First-principles data

crystal  symmetry  functional  remark  formation energy per atom [eV atom⁻¹]
orthorhombic CdSnO₃  -  DFT-PBEsol  -  -1.51
MgCu₂SnTe₄  P4̄2m, #111  DFT-r2SCAN  -  -0.38
MnFe₂CoPt₂  P4mm, #99  rMS-RPBEl  doubtful: it includes the strain energy of another functional's geometry  -0.08
PdPt₃In₄  Im3̄m, #229  DFT-PBEsol  -  -0.43